Calculated properties

LiBr(100) (Fm-3m) grown on CsPbBr3(010) (Pnma) was studied in r2SCAN+rVV10, where its ideal work of separation equals 0.237 J m-2, its shortest nearest-neighbor distance across the interface equals 2.62 Å and its dipole-induced potential shift at the interface equals -0.0141 eV.
ZnGa2O4(110) (Fd-3m) grown on AlAs(110) (F-43m) was studied in r2SCAN+rVV10, where its ideal work of separation equals 1.88 J m-2, its shortest nearest-neighbor distance across the interface equals 1.79 Å and its dipole-induced potential shift at the interface equals -0.149 eV.
Ta2WZn [Fm-3m, #225] was studied in r2SCAN, where its mean atomic volume equals 16.5 Å^3/atom.
Within r2SCAN with HSE06 band edges, GaP(100) contacted by Pd (remark: this method failed a lab check: a barrier's change between two contacts on one III–V crystal; this method failed a lab check: a barrier's change between two nitrides or other such compounds on Si or Ge) is found to have an electron Schottky barrier of 1.33 eV and a hole Schottky barrier of 0.906 eV. In the lab, Pd on GaP shows a Schottky barrier for electrons of 1.35 eV (single crystal, (100) face, 2.6e+17 carriers per cm³, 300 K, 20-45 A Pd interlayer under Au, chemically deposited, photoelectric threshold).
Within r2SCAN, W on InAs(110) is found to have an interfacial energy of 1.91 J m-2.
Within r2SCAN+rVV10 with HSE06 band edges, I4/mmm Gd2BiO2(103) on F-43m ZnS(110), fit 2 (remark: this method failed a lab check: a barrier's change between two metals on one substrate; 4f levels left out) is found to have an electron Schottky barrier of 1.40 eV and a hole Schottky barrier of 2.00 eV.
Pbcn FeAl3Si2(001) on F-43m CuI(100) was studied in r2SCAN+rVV10 (remark: this method failed a lab check: work of separation), where its ideal work of separation equals 1.27 J m-2.
P-6m2 NbN(10-12) on Fm-3m MgO(100), fit 2 was studied in r2SCAN+rVV10 (remark: this method failed a lab check: work of separation), where its ideal work of separation equals 1.80 J m-2.
CdS(110) (F-43m) grown on ZnGa2O4(110) (Fd-3m) was studied in r2SCAN+rVV10, where its ideal work of separation equals 1.11 J m-2, its shortest nearest-neighbor distance across the interface equals 2.26 Å and its dipole-induced potential shift at the interface equals -0.624 eV.
Nd2O2Se(0001) (P-3m1) grown on MoSe2(0001) (P63/mmc) was studied in r2SCAN+rVV10 with HSE06 band edges (remark: 4f levels left out), where its ΔEv (film relative to the substrate) equals 0.313 eV and its ΔEc (film relative to the substrate) equals 1.89 eV.
YTaO4(001) (P2/c) grown on GaP(110) (F-43m) was studied in r2SCAN+rVV10 with HSE06 band edges, where its ΔEv (film relative to the substrate) equals -3.55 eV and its ΔEc (film relative to the substrate) equals -0.131 eV.
Hf4Os3Zn [P4/mmm, #123] was studied in r2SCAN, where its ρ_calc equals 16.29 g/cc, its atomization energy per atom equals 7.06 eV atom⁻¹ and its N(EF) equals 0.159 per eV per atom.